Computed values

When ScInGa2O6 (No. 146) is calculated with DFT-PBEsol, the lattice constant a is 5.221 Å, the lattice constant c is 13.79 Å, the density is 6.051 g/cm³, the mean distance to the nearest neighbour is 1.970 Å, the shortest distance from Sc to its first shell of neighbours is 2.065 Å and the longest distance from Sc to its first shell of neighbours is 2.171 Å. We ran vdW-DF-cx on Fe2CoNi (No. 225) (at p = 12 GPa) and found that its density of states within about 0.2 eV of the Fermi level is 1.461 states/eV per atom, its mean Fermi velocity is 1.979 10⁵ m/s, its spin polarisation near the Fermi level is -79.28 % and its largest spin moment on one atom is 2.579 μB.